First-principles data

When Rb₂NiSe₂ (Immm) is calculated with r²SCAN, the V/N is 28.1 Å3/atom.
We ran r²SCAN+U on CuGe₇V₈O₃₂ (Cm) and found that its V/N is 9.6 Å3/atom.